Simulation summary

V_N near the SiO₂/Si₃N₄ interface, 3-coordinated site (all Si) in amorphous Si₃N₄, 4.6 Å away from interface 1 by HISS (remark: one site in one model; not converged with the cell's size; the same calculation in HSE06 missed its lab check) → thermodynamic transition level ε(+1/0) relative to the valence band maximum of amorphous Si₃N₄ 3.46 eV